Q: What does r2SCAN give for WRh6Sn (space group P4/mmm)?
A: The enthalpy of formation is -0.3 eV per atom.

Task: estimate the r2SCAN+rVV10 result for AuGeTe2 (space group Pmm2).
Answer: shear modulus 31.1 GPa, E 80.9 GPa, lateral contraction ratio ν 0.30, calculated density 8.89 g/cc, K 67.1 GPa and universal elastic anisotropy index 2.2

Task: estimate the r2SCAN result for Pd4PtAu7 (space group P-3m1).
Answer: color coordinate L* 83, color coordinate a* 1, b* 4 and CIE 1976 a,b chroma 5

Q: What does r2SCAN give for Pd3Au2Al2 (space group C2/m)?
A: The mean imaginary dielectric constant ε₂ due to interband transitions at wavelengths of 800 to 2500 nm is 29.

Q: What does r2SCAN give for La4RhAg3 (space group P4/mmm)?
A: The calculated density is 7.72 g/cc.

Task: estimate the r2SCAN result for LaIr6Ge3Si (space group P-6m2).
Answer: number of electrons in occupied 5d states per La atom 2.3, centre of gravity of the occupied La 5d states with respect to the Fermi energy -3.42 eV, number of electrons in occupied 4f states per La atom 0.2, centre of gravity of the occupied La 4f states with respect to the Fermi energy -2.15 eV, number of electrons in occupied 5d states per Ir atom 8.0 and centre of gravity of the occupied Ir 5d states with respect to the Fermi energy -3.29 eV

Task: estimate the r2SCAN result for TbIr2B2 (space group Fddd).
Answer: Fermi-level DOS projected onto Tb 5d orbitals (per eV per Tb atom) 0.84, Fermi-level DOS projected onto Ir 5d orbitals (per eV per Ir atom) 0.29 and Fermi-level DOS projected onto B 2p orbitals (per eV per B atom) 0.19

Q: What does r2SCAN+rVV10 give for C22H28Br2N4O2PdS2 (space group P-1)?
A: The number of electrons in occupied 2p states per N atom is 3.6, the occupied N 2p band centre relative to the VBM is -6.09 eV, the number of electrons in occupied 1s states per H atom is 0.7, the occupied H 1s band centre relative to the VBM is -5.55 eV, the number of electrons in occupied 4d states per Pd atom is 9.0 and the occupied Pd 4d band centre relative to the VBM is -1.66 eV.

Q: What does r2SCAN give for Na4RuN3 (space group Cc)?
A: The number of electrons in occupied 4d states per Ru atom is 6.0, the occupied Ru 4d band centre relative to the VBM is -4.30 eV, the number of electrons in occupied 2p states per N atom is 4.2 and the occupied N 2p band centre relative to the VBM is -3.13 eV.

Q: What does r2SCAN+rVV10 give for C5H6N2O2 (space group Ibam)?
A: The average QTAIM atomic volume of C is 7.8 Å3, the average QTAIM atomic volume of H is 5.4 Å3, the average QTAIM atomic volume of O is 16.7 Å3 and the average QTAIM atomic volume of N is 12.0 Å3.

Task: estimate the r2SCAN result for SrPtSn2 (space group P21/m).
Answer: shortest Pt–Sn bond length 2.63 Å and shortest Sr–Sn bond length 3.53 Å

Task: estimate the r2SCAN+SOC result for LuScCCl2 (space group P3m1).
Answer: magnitude of the valence-band spin splitting 0.00 meV, valence-band spin-splitting coefficient α 0.08 eV Å, energy separation of the spin-split conduction bands 0.00 meV and conduction band spin splitting parameter α_c 0.18 eV Å